Simulation summary

- bare Ir(111), surface Ir atom (bonded to 9 Ir, and to Al of the adsorbate; level with the adsorbate-free surface's top heavy atom) beside intact adsorbed AlEt3, coverage 0.98 per nm²: RPBE ΔSCF on r2SCAN+rVV10 geometries (remark: its lab check passed, but had no case like this; partly dissociated, with a bond stretched by over 18%) BE(Ir 4f7/2) relative to the Fermi edge with single-line experimental calibration 60.29 eV, Ir 4f7/2 binding energy shift relative to the substrate peak -0.52 eV
- HF on O/Mo(110) at an O precoverage of 6.2 atoms/nm², cell cross-section 1.12 nm^2: rev-vdW-DF2 (remark: this method missed its lab check on clean surfaces) adsorbate binding energy (negative = attractive) -0.45 eV, shift in adsorption energy vs. the clean surface (positive if weaker) -0.14 eV
- rocksalt-structured ZnO with 8.33% of its cation sites taken by Li and 8.33% by In, no applied stress, one SQS realization with cell contents Zn40Li4In4O48: r2SCAN+rVV10 (remark: this method missed its lab check) total energy relative to the wurtzite structure 62.8 meV per formula unit
- InGaZnO4 in the amorphous state, O atom (bonded to 1 In, 1 Ga and 1 Zn; 3.51 Å from the defect) at an O vacancy (charge 0; the missing O was bonded to 1 In and 3 Zn; nearest metals In at 1.5 Å, Zn at 2.0 Å, Zn at 2.1 Å, Zn at 2.2 Å and Ga at 3.9 Å): r²SCAN (remark: such values missed their lab check; a learned potential made the glass) ¹⁷O QCC (C_Q) 5.96 MHz, asymmetry parameter η of the electric field gradient tensor 0.51
- bare RuAl(110), N atom (bonded to 2 C and Si) of intact adsorbed SiH3(NEt2), coverage 1.00 per nm²: PBEsol ΔSCF on r2SCAN+rVV10 geometries (remark: not checked against measurements; at best metastable, as a reacted form is lower) core-level N 1s binding-energy shift (relative to N bonded to 2 C and Si in gaseous SiH3(NEt2), after adding the adsorbate-free surface's work function) -0.63 eV
- [Zn(C2H3O2)2(H2O)4](aq), octahedral, singlet, ligand bound by 2 carboxyl O; ligand, in any protonation state: acetate: ωB97M-V/SMD//B3LYP-D4 with no outer waters Zn–ligand Wiberg bond order (carboxyl O donor) 0.14, smallest Wiberg bond order among the Zn–OH2 bonds 0.09, maximum Zn–OH₂ Wiberg bond index 0.11
- gas-phase reaction La(OMe)3 + NH3 → La(NH2)(OMe)2 + MeOH: CCSD(T)//PBE0-D3(BJ) (remark: not checked against measurements) heat of reaction at 298 K (ΔH, negative if exothermic) 84.3 kJ mol⁻¹
- O vacancy holding two H in amorphous In-Ga oxide (In:Ga = 3:1), per-site values, averaged: HSE06 + transition-state theory with r2SCAN prefactors (remark: a learned potential made the glass; not checked against measurements; only 4 of 8 sites gave a value; a larger cell would probably lower r2SCAN's barrier at most sites) log10 hop frequency per second over the lowest barrier taking two H bonded to metals to H2, charge 0, 100 °C -2.4, log10 hop frequency per second over the lowest barrier taking two H bonded to metals to H2, charge 0, 250 °C 2.2, log10 hop frequency per second over the lowest barrier taking two H bonded to metals to H2, charge 0, 400 °C 4.7
- monoclinic ZrO2, point defect Cr_Zr, spin state with total moment 1 μB for defect charge +1 and 2 μB for defect charge 0: HSE (remark: such barriers missed their lab check, and real ones can be far lower) Marcus barrier for electron capture in charge state +1 2.12 eV
- gaseous TiCp2Me2, name: bis(cyclopentadienyl)dimethyltitanium: binary-encounter-Bethe (BEB) theory on Hartree-Fock orbitals with an ωB97M-V threshold (remark: not checked against measurements; Hartree-Fock's electronic state may differ from DFT's) total electron ionization cross section at 10 eV 0.602 Å², total electron ionization cross section at 12 eV 2.38 Å², total electron ionization cross section at 15 eV 5.19 Å², total electron ionization cross section at 20 eV 11.7 Å², total electron ionization cross section at 30 eV 21.3 Å², total electron ionization cross section at 50 eV 29.3 Å²
- the gas-phase dissociative ionization e⁻ + WCl3(OH) → WCl2(OH)⁺ + Cl + 2 e⁻: B2GP-PLYP-D3(BJ)//ωB97X-D3(BJ) (remark: not checked against measurements; a ground state's spin is unsure) thermochemical threshold at 0 K 11.40 eV
- non-crystalline In–Ga–Zn oxide with [In]:[Ga]:[Zn] = 2:1:1, O atom (bonded to 2 In and 1 Ga; 3.26 Å from the defect) at an O vacancy holding one H (charge +1; as H on metal; the missing O was bonded to 3 In and 1 Zn; nearest metals Zn at 1.9 Å, In at 2.1 Å, In at 2.5 Å, In at 2.6 Å and Zn at 3.5 Å): r²SCAN (remark: such values missed their lab check; a learned potential made the glass) ¹⁷O QCC (C_Q) 4.89 MHz, asymmetry parameter η of the electric field gradient tensor 0.44
- Si(100)-(2×1), with one OH and one H on each dimer, and every OH on the same side of the row, reaction O-H* + ZrCl4 → O-ZrCl3* + HCl (first ligand exchange), 1.18 nm² cell: transition-state theory on r2SCAN+rVV10 (remark: this method missed its lab check on barriers) log_10 k(100 °C) for barrier crossing by the adsorbed reactant (k in s⁻¹) 5.0, log_10 k(200 °C) for barrier crossing by the adsorbed reactant (k in s⁻¹) 6.7, log_10 k(300 °C) for barrier crossing by the adsorbed reactant (k in s⁻¹) 7.7, log_10 k(400 °C) for barrier crossing by the adsorbed reactant (k in s⁻¹) 8.5
- isolated slab with 3 metal-atom layers built from bulk antipolar Pbca HfO2 in the (210) orientation, indices defined for lattice constants 10.0, 5.2, 5.0 Å, nothing adsorbed: r2SCAN+rVV10 (remark: not checked against measurements; it may have no barrier to the lower form; only metastable) effective coordination number (ECN) in cation layer 1, counting from the face with higher E_vac 4.6, effective coordination number (ECN) in cation layer 2, counting from the face with higher E_vac 6.6, effective coordination number (ECN) in cation layer 3, counting from the face with higher E_vac 5.3
- amorphous-phase W80C20, quenched from the melt, no thermal motion: PBEsol + Kubo-Greenwood (remark: the same calculation in r2SCAN missed its lab check on glasses; a learned potential made the glass) residual resistivity 141 μΩ cm
- H interstitial in an amorphous Ga-Zn mixed oxide (Ga:Zn = 1:1 by moles of metal), independent structural model 1 with 162 atoms: r2SCAN + transition-state theory (remark: a learned potential made the glass; the activation energy is too high, to judge by measurements) activation energy of the defect diffusion coefficient, charge +1, 100–400 °C 1.17 eV, log₁₀(D₀ / cm² s⁻¹) for charge state +1, 100–400 °C -0.9
- isolated Na⁰–Ga⁰ atom pair, most stable electronic state found, E = 0 for the dissociated atoms: scalar-relativistic Hartree-Fock (remark: not checked against measurements) potential energy of interaction with the atoms 0.15 Å apart 11355.9 eV, potential energy of interaction with the atoms 0.2 Å apart 6529.0 eV, potential energy of interaction with the atoms 0.25 Å apart 4175.1 eV, potential energy of interaction with the atoms 0.3 Å apart 2735.4 eV, potential energy of interaction with the atoms 0.35 Å apart 1850.2 eV, potential energy of interaction with the atoms 0.4 Å apart 1293.9 eV
- 4H-SiC (P63mc) with Ga on 1.56% of the C sites (7.6×10²⁰ cm⁻³), periodic array of neutral dopants, site beside 4 Si (hexagonal), at the undoped r2SCAN lattice, site symmetry 3m, no spin-orbit coupling: TASK on r2SCAN geometries (remark: not checked against measurements; another form is close in energy, and other methods may prefer it) calculated mean energy of the majority-spin Ga p level in the gap (above the valence band edge) 0.87 eV, calculated bottom of the majority-spin Ga p level in the gap (above the valence band edge) 0.64 eV, calculated top of the majority-spin Ga p level in the gap (above the valence band edge) 1.14 eV, occupation of the in-gap majority-spin Ga p state 100 %, share on Ga of the majority-spin Ga p level in the gap 30 %
- non-crystalline In–Ga–Zn oxide with [In]:[Ga]:[Zn] = 4:1:1, O atom (bonded to 3 In and 1 Ga; 3.28 Å from the defect) at interstitial H (charge +1; as a hydroxyl; nearest metals In at 2.4 Å, In at 2.8 Å, In at 2.8 Å, In at 2.9 Å and Ga at 3.0 Å): r²SCAN (remark: such values missed their lab check; a learned potential made the glass) ¹⁷O QCC (C_Q) 2.48 MHz, asymmetry parameter η of the electric field gradient tensor 0.73
- SiO2 on Si(001) (model 4), O atom (bonded to 3 Si at 1.71 to 1.81 Å; 1.7 Å from the defect's centre; 2.8 Å into the amorphous SiO2 from the interface) at a Si dangling bond (backed by three O) (charge +1; 3.4 Å into the amorphous SiO2 from the interface) in a stack: r2SCAN ΔSCF on HSE06 geometries (remark: atoms' shifts narrowly missed their lab check; one small model of the interface) O 1s core-level shift relative to the same atom in the defect-free structure 3.02 eV
- the reaction MoO2Br2* + SiI3* → MoO2Br* + SiBrI3* on Si-terminated Mo3Si(110): optB88-vdW//rev-vdW-DF2 (remark: this method puts whole depositions too far uphill) reaction energy E_rxn, non-interacting separate adsorbates 0.44 eV
- amorphous SiO2 with 4.1 OH per nm², MoCl5 adsorbed on a full inhibitor layer of (tert-butyl)(dimethylamino)dimethylsilane (bound by SiMe2(tBu)(NMe2) + H* → SiC6H15* + C2H7N; 2.1 per nm²), 1.45 nm² cell, gas at 10 Pa: transition-state theory on optB88-vdW//r2SCAN+rVV10 (remark: not checked against measurements; one patch of a glass that a learned potential made; the slab has a lower form; with estimated vibrations) base-10 logarithm of the equilibrium fractional coverage of the intact adsorbate at 400 °C, without reactions -6.4
- gas-phase dissociative electron attachment e⁻ + Sn(CH2Ph)Cl3 → Sn(CH2Ph)Cl2 + Cl⁻: ωB97M-V//ωB97X-D3(BJ) (remark: not checked against measurements) thermochemical threshold at 0 K 0.10 eV
- N(CH3)2 ligand loss, Al(N(CH3)2)(CH3)2* → Al(CH3)2* + N(CH3)2*, on the Al/Sc-terminated (111) face of Al3Sc: harmonic transition-state theory on rev-vdW-DF2 (remark: this method missed its lab check on barriers) log10 k_fwd (s⁻¹) at 200 °C 7.0, log10 k_fwd (s⁻¹) at 300 °C 8.1, log10 k_fwd (s⁻¹) at 400 °C 8.9, common logarithm of the rate constant of the back reaction in s⁻¹ per site, at 300 °C and unit coverages 8.5, log10 γ at 300 °C, γ = reaction probability per gas-surface collision 0.0